crystal  space group  system  method  remark  result
In$_{2}$NSb  R3m  -  PBEsol+SOC  doubtful  density of states N(E) averaged over approximately E$_{F}$ ± 0.2 eV 0.344 states/eV per atom; average v$_{F}$ 4.435 10⁵ m/s
AlGa$_{3}$In$_{2}$P$_{2}$As$_{4}$  P1  -  HSE06  -  formation energy -0.4 eV atom⁻¹
CuAlSiSe4  I-4  -  PBEsol  -  arithmetic mean of the Voigt and Reuss shear moduli 25.26 GPa; VRH-averaged elastic modulus E 63.69 GPa; elastic stiffness constant C$_{11}$ 66.97 GPa; elastic stiffness constant C$_{12}$ 22.66 GPa; elastic stiffness constant C$_{13}$ 38.94 GPa
MgGaZnTa  I$\bar{4}$m2  in the unit cell of TaZnGaAl  r2SCAN  -  average nearest-neighbour interatomic distance 2.660 Å; ⟨d$_{NN}$⟩ (Mg site, 12-fold coordination) 2.803 Å